DFT results

Task: estimate the LAK ΔSCF on r2SCAN geometries result for an O atom (neighbours Ga at 2.01 Å (which has 5 O), In at 2.06 Å (5 O), Zn at 2.10 Å (4 O), In at 2.19 Å (6 O); 3.85 Å from the defect) at interstitial H (charge -1; as H on metal; nearest metals In at 1.8 Å, Ga at 2.1 Å, Ga at 2.6 Å, Ga at 2.8 Å and Ga at 2.8 Å) in a-InGaZnO4 (cooling rate 3 K/ps) (remark: not checked against measurements; a learned potential made the glass; usually not the lowest form at this charge; includes a lasting rearrangement of the glass; without the cell's charged background, about 0.2 eV higher per unit of positive charge).
Answer: core-level O 1s binding-energy shift (relative to its element's mean in the defect-free film) -0.08 eV

Task: estimate the HSE06 ΔSCF on r2SCAN+rVV10 geometries result for an O atom (bonded to H and C; accepting an H bond from O, donating an H bond to O) of intact adsorbed acetylacetone (enol) on dried amorphous SiO2, with strained, exposed Si and 1.4 free OH per nm² (coverage 0.69 per nm²) (remark: not checked against measurements; one small patch, and a learned potential made the glass; the surface is metastable, as it has a lower form; at best metastable, as a reacted form is lower).
Answer: core-level O 1s binding-energy shift (relative to O bonded to H and C in gaseous Hacac) 0.92 eV